[r2SCAN with HSE06's shift] a-Ge–Sb–Te–Se (47 at.% Ge, 9 at.% Sb, 15 at.% Te and 29 at.% Se) (remark: a learned potential made the glass): n at 1550 nm = 4.211